r²SCAN gives Ti4Rh5In in P4/mmm a unscreened plasma energy of free electrons of 4.02 eV, a least unscreened plasma energy over polarisations of 3.67 eV, a lowest plasmon of 11.66 eV, a sunlight absorbed by an opaque piece of 44 %, a daylight through a 10 nm film of 25 % and a width of hyperbolic range of 0.00 eV. r²SCAN predicts that intermetallic Ti4MnIn3 in P4/mmm, No. 123 has an electrons per atom (filled shells, Ti 3d) of 2.9, a band centre from the Fermi level (filled shells, Ti 3d) of -1.57 eV, an electrons per atom (filled shells, Mn 3d) of 6.0, a band centre from the Fermi level (filled shells, Mn 3d) of -1.88 eV, an electrons per atom (filled shells, In 5s) of 1.1 and a band centre from the Fermi level (filled shells, In 5s) of -6.30 eV. HSE06 predicts that the nickel gallium antimonide NiGaSb in F-43m, No. 216 has a computed band gap with spin-orbit coupling of 0.00 eV. r²SCAN gives MgAu3Al2 in P4/mmm a permittivity at 633 nm (ε1) of -29 and a permittivity at 633 nm (ε2) of 22. r2SCAN+rVV10 gives C14H15BrN2O in P-1 a nearest neighbours (C–H) of 1.08 Å, a nearest neighbours (C–O) of 1.24 Å, a nearest neighbours (C–N) of 1.35 Å, a nearest neighbours (C–C) of 1.38 Å and a nearest neighbours (C–Br) of 1.86 Å. r²SCAN gives TlBe2(BO3)F2 in R32 a gap slope with pressure of -98.3 meV/GPa, a computed gap slope with log volume of 3.67 eV and a hydrostatic bulk modulus of 37.3 GPa. r²SCAN gives lithium trisilicate in Pbcm, No. 57 a hole mass (along c) of 2.7 m_e, a hole mass (along b) of 21 m_e and a hole mass (along a) of 30 m_e. r²SCAN predicts that intermetallic ScPdZnAl in F-43m, No. 216 (remark: metallic, and in good metals electrons carry most of the heat) has a bulk over shear modulus of 2.98, a longitudinal sound speed of 5.21 km/s, a transverse sound speed of 2.51 km/s, a mean sound speed of 2.82 km/s, a Debye temperature of 334 K and a minimum lattice thermal conductivity of 0.90 W/(m K). r2SCAN+rVV10 gives the lithium thallium sulfide LiTlS in P4/nmm, No. 129 an electron mass (in the ab plane) of 0.26 m_e and an electron mass (along c) of 0.33 m_e. r²SCAN predicts that the yttrium magnesium tin sulfide Y6MgSn2S14 in P3, No. 143 has a nearest neighbours (Sn–S) of 2.37 Å, a nearest neighbours (Mg–S) of 2.54 Å and a nearest neighbours (Y–S) of 2.71 Å. r²SCAN predicts that the plutonium osmium silicide Pu2Os3Si in R-3m, No. 166 has a mean Bader basin volume (Pu) of 17.9 Å³, a mean Bader basin volume (Os) of 18.7 Å³ and a mean Bader basin volume (Si) of 12.8 Å³. r²SCAN gives intermetallic Sr2Au3Ga6 in P-62m, No. 189 a resistivity times mean free path along worst axis of 27.7 ×10⁻¹⁶ Ω m².